Calculated properties

bare C54-TiSi2(001), surface Ti atom (bonded to 8 Si, and to O of the adsorbate; level with the adsorbate-free surface's top heavy atom) beside intact adsorbed EtOH, coverage 0.64 per nm² / r2SCAN+rVV10 (remark: the thin slab distorts; the surface is metastable, as it has a lower form) / shortest Ti-Si bond distance 2.58 Å / d$_{max}$(Ti–Si) 2.89 Å / d(Ti–O_ads) 2.14 Å